Calculated properties

Formula; Case; Method; Remark; log10 of the rate constant from the adsorbed state in s⁻¹ at 250 °C
hydroxylated m-ZrO2(-111), bridging OH coverage 4.5 nm⁻²; "reaction [C5H13O2Si]* + Ru(tmm)(CO)3 → [C5H13O2Si]Ru(tmm)(CO)2* + CO (Ru(tmm)(CO)3 = tricarbonyl(trimethylenemethane)ruthenium) at a full inhibitor layer of trimethoxy(propyl)silane (bound by Si(nPr)(OMe)3 + H* → SiC5H13O2* + CH4O; 2.3 per nm²), 1.33 nm² periodic slab, gas held at 10 Pa"; transition-state theory on rev-vdW-DF2//r2SCAN+rVV10; "not checked against measurements; from a constrained structure, not a true saddle; with estimated vibrations"; -31.7